Computed values

| formula | functional | remark | result |
|---|---|---|---|
| surface-bound SiHI$_2$ on (210)-oriented TiSi (silicon termination, axial lengths b < c < a) | rev-vdW-DF2 | a bond is so stretched that an adsorbate may be little more than its pieces; some starts fell apart, so it may be short-lived | shortest bond from adsorbate I to surface Ti 2.72 Å; shortest bond from adsorbate Si to surface Si 2.40 Å; shortest bond from adsorbate Si to surface Ti 2.89 Å; shortest bond from adsorbate H to surface Ti 1.94 Å; Si-H bond length within the adsorbate 1.59 Å; Si-I bond length within the adsorbate 2.74 Å |
| atomic I adsorbed on Si/Ti-terminated C54-TiSi2(131) (axes a < b < c) | rev-vdW-DF2 | - | shortest bond from adsorbate I to surface Ti 2.61 Å |